DFT results

| Formula | Space group | System | Functional | Remark | Result |
|---|---|---|---|---|---|
| Na2TlInBr4 | P2/m | - | LDA | doubtful: it includes the strain energy of another functional's geometry | formation enthalpy -1.30 eV/atom |
| monoclinic AuNa4I2Cl | P2/m | - | PBEsol | - | Hill shear modulus 10.01 GPa; Hill-averaged Young's modulus 25.57 GPa; Voigt-Reuss-Hill Poisson ratio ν_VRH 0.278; isotropic aggregate VP 2.773 km s⁻¹; isotropic aggregate VS 1.538 km s⁻¹ |
| hexagonal SnZrCu | P63mc | - | WC | - | D(E) averaged from about 0.2 eV below to about 0.2 eV above EF 0.422 states/eV per atom |
| monoclinic HgMoO4 (mercury(II) molybdate) | C2/c | (100) biaxial strain, ε = +2.4% | r²SCAN | - | strain energy Es 4.019 meV atom⁻¹; mean biaxial stress (tension positive) 1.861 GPa |